Formula & System & Functional & Ba–O(carboxyl) Wiberg bond index & Ba–OH Wiberg bond index & Smallest WBI between Ba and a coordinated water molecule & Largest Wiberg index between barium and any aqua ligand \\
\hline
[Ba(C$_{2}$H$_{3}$O$_{2}$)(OH)(H$_{2}$O)$_{4}$](aq) & roughly capped trigonal prismatic, singlet, ligand bound by 2 carboxyl O; ligand, in any protonation state: acetate & ωB97M-V/SMD//B3LYP-D4 with no outer waters & 0.05 & 0.04 & 0.03 & 0.04 \\